Simulation summary

Compound  Space group  Case  measured  Method  Remark  Result
Ba2CdWO6  I4/m  under 6 GPa pressure  -  HSE06+BSE  -  energy of the lowest optically active exciton 4.218 eV; 589 nm refractive index with excitonic contributions included 2.256
ZnO2 (zinc peroxide)  Pa-3  (110) plane strained biaxially by +1%, remaining dimensions unchanged  -  G0W0+BSE  doubtful: the k-points may have missed a band edge, or a crossing of bands  energy of the lowest optically active exciton 4.477 eV
CaN2Cl2  C2/m  -  -  G0W0+BSE  -  energy of the lowest optically active exciton 8.047 eV; 589 nm refractive index with excitonic contributions included 1.550
Ba3V2O8 (barium orthovanadate)  R-3m  under uniaxial strain of +1.5% in the [1-100] direction, other dimensions fixed  -  HSE06+BSE  doubtful: the result may have an error that comes from the set-up or the analysis  energy of the lowest optically active exciton 3.983 eV
NH4Br (ammonium bromide)  Imm2  -  NH4Br (B2, Pm-3m): refractive index 1.7108 (at 589 nm)  HSE06+BSE  doubtful: the result may have an error that comes from the set-up or the analysis  energy of the lowest optically active exciton 6.411 eV; 589 nm refractive index with excitonic contributions included 1.652
Mg4Ta2O9  P63/m  -  -  HSE06+BSE  -  energy of the lowest optically active exciton 5.304 eV; 589 nm refractive index with excitonic contributions included 1.989
NaZnAsO4 (sodium zinc arsenate)  I-4  -  -  HSE06+BSE  doubtful: the result may have an error that comes from the set-up or the analysis  energy of the lowest optically active exciton 4.319 eV
CaIn2TiO6  R3  at 9 GPa  -  HSE06+BSE  -  energy of the lowest optically active exciton 4.122 eV; 589 nm refractive index with excitonic contributions included 2.239
GeTiO4  Cc  +1% biaxial strain in the (100) plane  -  G0W0+BSE  doubtful: the step to a band edge, which was taken from another method's bands, may not hold here  energy of the lowest optically active exciton 5.265 eV
cubic strontium chloride  -  (111) plane strained biaxially by +2.4%, remaining dimensions unchanged  unstrained SrCl2 (Fm-3m): refractive index 1.65 (at 589 nm)  G0W0+BSE  -  energy of the lowest optically active exciton 7.064 eV; 589 nm refractive index with excitonic contributions included 1.767